Computed values

formula  case  functional  remark  result
an O vacancy with added Cl near the interface of amorphous SiO2 on amorphous InGaZnO4 (model 2)  6.6 Å into the amorphous InGaZnO4 from interface 1  HSE06  one site in one model; not checked against measurements  binding energy Eb referenced to an isolated Cl atom, positive for a bound state, with the defect charge unchanged at +1 4.22 eV; Eb(Cl) at EF = EC of a-InGaZnO4 (vs. free Cl atom, Eb > 0 means bound) 3.57 eV
O vacancy with added Cl near the amorphous HfO2/amorphous In2O3 interface  6.5 Å into the a-In2O3 from interface 1  HISS  one site in one model; a lower structure may be missing; not checked against measurements  binding energy of Cl relative to a free Cl atom (positive if bound), Fermi level at the VBM of amorphous In2O3 0.93 eV; dissociation energy for release of a free Cl atom, EF at midgap of a-In2O3 2.41 eV; Eb(Cl) at EF = EC of a-In2O3 (vs. free Cl atom, Eb > 0 means bound) 3.89 eV
O vacancy with one extra Cl atom near the interface between (001)-oriented bixbyite In2O3 and an amorphous Al2O3 overlayer  1.9 Å into the a-Al2O3 from interface 1  HSE06  one site in one model; includes a wider rearrangement of the stack; a lower structure may be missing; not checked against measurements  energy gained by binding a free Cl atom with the Fermi level at the top of the valence band of bixbyite In2O3 -0.86 eV; energy cost of removing the bound Cl as a free atom with EF at mid-gap of bixbyite-phase In2O3 0.44 eV; binding energy relative to an isolated Cl atom with the Fermi level at the conduction band minimum of bixbyite In2O3 (positive = bound) 1.74 eV
Si dangling bond (backed by two Si and one O) with added Cl near the interface of HfO2/SiO2 on Si(001)  0.6 Å below the upper SiO2/Si(001) interface (interface 1), in the Si  r2SCAN  one site in one model; the site was built around H, so may be tight; a lower structure may be missing; not checked against measurements  binding energy Eb referenced to an isolated Cl atom, positive for a bound state, with the defect charge unchanged at 0 3.98 eV; Eb vs. free Cl atom (EF = EV of Si, positive if bound) 3.87 eV; E_bind (isolated Cl atom reference, EF = EV + Eg/2 of Si, > 0 if bound) 3.98 eV; dissociation energy to release a free Cl atom with the Fermi level at the CBM of Si (positive if bound) 3.98 eV
an As dangling bond (backed by one Al, one Ga and one In) with added Cl near the interface of Al2O3 on As-terminated In0.5Ga0.5As(001)  0.8 Å into the In0.5Ga0.5As from interface 2, the lower As-terminated (001) face of In0.5Ga0.5As against Al2O3  r2SCAN  one site in one model; the defect moves or rebonds away from this site; the site was built around H, so may be tight; a lower structure may be missing; the passivant doesn't stay bonded at the defect; includes a wider rearrangement of the stack; not checked against measurements  binding energy (BE) relative to gas-phase atomic Cl (EF − E_VBM = 0 in In0.5Ga0.5As, positive means bound) 2.71 eV; chlorine binding energy referenced to the isolated atom (Fermi energy at the center of the In0.5Ga0.5As bandgap, positive if favorable) 3.00 eV
Si dangling bond (backed by two N and one O) with added Cl near the interface of Si4O5N2 on Si(001)  4.1 Å into the a-Si4O5N2 from interface 1  r2SCAN  one site in one model; the site was built around H, so may be tight; a lower structure may be missing; not checked against measurements  binding energy Eb referenced to an isolated Cl atom, positive for a bound state, with the defect charge unchanged at 0 2.48 eV; Eb vs. free Cl atom (EF = EV of Si, positive if bound) 2.48 eV; E_bind (isolated Cl atom reference, EF = EV + Eg/2 of Si, > 0 if bound) 2.48 eV; dissociation energy to release a free Cl atom with the Fermi level at the CBM of Si (positive if bound) 2.48 eV
Ga dangling bond (backed by three N) with added Cl near the interface of Al2SiO5 on GaN(0001)  0.8 Å deep in GaN, interface 1, Ga-face (0001) GaN/Al2SiO5  r2SCAN  one site in one model; the site was built around H, so may be tight; a lower structure may be missing; the passivant also bonds to other atoms; not checked against measurements  binding energy Eb referenced to an isolated Cl atom, positive for a bound state, with the defect charge unchanged at 0 2.54 eV; binding energy (BE) relative to gas-phase atomic Cl (EF − E_VBM = 0 in GaN, positive means bound) 0.31 eV; chlorine binding energy referenced to the isolated atom (Fermi energy at the center of the GaN bandgap, positive if favorable) 1.49 eV; E_bind(Cl) (isolated-atom reference, exothermic positive, EF = E_CBM of GaN) 2.54 eV